DFT results

| Crystal | Symmetry | Functional | Mean atomic volume [Å3/atom] |
|---|---|---|---|
| LaMgCu2Si2 | P-3m1, trigonal | r2SCAN | 17.8 |
| ZrPtAl5 | P4/mmm, tetragonal | r2SCAN | 17.2 |
| GdCo2B2 | I4/mmm, tetragonal | r2SCAN | 12.0 |
| Ca5Au4Bi | P4/mmm, tetragonal | r2SCAN | 24.8 |